Simulation summary

Fe replacing Al or In at the interface of In0.5Al0.5As grown on InP(001), 1.43×10¹⁴ per cm²
functional: HSE06
energy to transfer the dopant from the InP interior to the interface: -0.03 eV
energy to transfer the dopant from the In0.5Al0.5As interior to the interface: -0.11 eV
partition energy in In0.5Al0.5As relative to InP: 0.08 eV
change in band lineup (In0.5Al0.5As minus InP): -0.01 eV

BaSi2O5(100)/ScBO3(10-14) junction
functional: r2SCAN+rVV10
work of separation per unit area: 0.97 J/m^2
shortest nearest-neighbour distance across the interface: 2.23 Å
interface dipole (ID): -3.69 eV

amorphous Al0.6Ga0.4O0.91N0.39 on GaN
functional: r2SCAN with hybrid band edges
remark: a learned potential made the glass
valence band offset (VBO, barrier for holes): 0.011 eV

AlAs(100)/CaS(100) heterojunction
functional: r2SCAN+rVV10 with HSE06 band edges
VBO (film − the substrate): 1.68 eV
CBO (film − the substrate): 0.26 eV

cubic ZrO2(111) (distorted by relaxation)/graphene junction
functional: r2SCAN+rVV10
remark: this method missed its lab check
out-of-plane ε∞ of the film: 5.18

YSe(100)/RbSmSe2(10-11) junction
functional: r2SCAN+rVV10
remark: this method failed a lab check: work of separation
work of separation per unit area: 0.46 J/m^2

CoSi on AlGaAs2(110)
functional: r2SCAN with HSE06 band edges
remark: this method failed a lab check: a barrier's change between two contacts on one III–V crystal; this method failed a lab check: a barrier's change between two nitrides or other such compounds on Si or Ge
Schottky barrier to the conduction band: 1.00 eV
Schottky barrier to the valence band: 0.74 eV

Mo(110)/Cu3NbS4(110) junction
functional: r2SCAN+rVV10
remark: this method failed a lab check: work of separation
work of separation per unit area: 2.34 J/m^2

rock salt-type VC(110) covered by Ag(001)
functional: r2SCAN+rVV10
interfacial spacing d: 2.06 Å

YIr on CdZnTe2(110)
functional: r2SCAN with HSE06 band edges
remark: this method failed its lab check
Schottky barrier to the conduction band: 0.28 eV
Schottky barrier to the valence band: 1.19 eV

InP(100)/ZrN interface
functional: r2SCAN with HSE06 band edges
remark: this method failed a lab check: a barrier's change between two contacts on one III–V crystal; this method failed a lab check: a barrier's change between two nitrides or other such compounds on Si or Ge
Schottky barrier to the conduction band: 0.37 eV
Schottky barrier to the valence band: 0.96 eV

crystalline W3YN4 electrode on ZrO2, with 7 O/nm² at the interface
functional: r2SCAN with HSE06 band edges
remark: a learned potential made the glass; doubtful
Schottky barrier to the valence band: 3.377 eV

Ta2O5(100)/Si2N2O(100) heterojunction
functional: r2SCAN+rVV10 with HSE06 band edges
VBO (film − the substrate): -0.87 eV
CBO (film − the substrate): -2.83 eV

InGaP2(110)/TiNi interface
functional: r2SCAN
interface energy per unit area: -0.35 J/m^2

Mg0.8Ti0.2O1.03N0.11–InP interface
functional: r2SCAN
remark: a learned potential made the glass; this method failed its lab check
insulator density: 3.097 g/cc
insulator ε∞: 3.437

HfS2/ZrS2 vdW heterojunction
functional: HSE06 with r2SCAN's spin-orbit shift
calculated band gap Eg of the bottom layer: 1.981 eV
calculated band gap Eg of the top layer: 2.007 eV

Si-ended caesium chloride-type RuSi(111) covered by V(110)
functional: r2SCAN+rVV10
remark: this method failed its lab check
interface separation energy: 4.30 J/m^2
work of adhesion Wad (at most 2γ_metal): 4.30 J/m^2
Young contact angle θY: 62 °

I4/mmm MoSi2(001) on Pnma LaBO3(101)
functional: r2SCAN+rVV10
remark: this method failed a lab check: work of separation
work of separation per unit area: 0.79 J/m^2

H interstitial at the ScSi/Si interface with ScSi(010) ∥ Si(001), 0.42×10¹⁴ per cm²
functional: r2SCAN
remark: the Fermi level reaches a band edge; an idealized interface; this method failed its lab check
n-SBH shift relative to the undoped interface: 0.00 eV

Ga2AsP(100) [zincblende (110)]/AlInP2(100) [zincblende (110)] heterojunction
functional: r2SCAN+rVV10
remark: not checked against measurements
VBO (film − the substrate): 0.42 eV
CBO (film − the substrate): 0.00 eV

Mg(OH)2(0001)/FeCo(110) junction
functional: r2SCAN+rVV10
remark: this method missed its lab check
out-of-plane static dielectric constant of the film material (bulk value): 4.10
bulk-crystal electronic permittivity of the film material in the film's out-of-plane direction: 2.56

Cr(110)/TiNiSn(110) junction
functional: r2SCAN+rVV10
remark: this method failed a lab check: work of separation
work of separation per unit area: 4.32 J/m^2

Si(110)/Zr3Ga2 interface
functional: r2SCAN
interface energy per unit area: 0.35 J/m^2

Nd0.9Si0.1O1.55–GaN interface
functional: r2SCAN with hybrid band edges
remark: a learned potential made the glass; this method failed a lab check: barrier for electrons; 4f levels left out
conduction band offset (CBO, the insulator relative to the semiconductor): 1.884 eV